r2SCAN meta-GGA gives interphase-boundary diffusion of Hf along coincidence-matched Ru(0001)/Ti-terminated TiN(111) (16:13 supercell match, relative rotation 13.9°, with the strain (0.3% and 0.3%) applied to TiN) (remark: this method missed its lab check; an idealized interface) an energy penalty for substitutional occupancy by Hf relative to its most stable state there of 0.00 eV and an energy of the Hf–vacancy complex on Ru sites above the most stable Hf configuration there of 1.40 eV.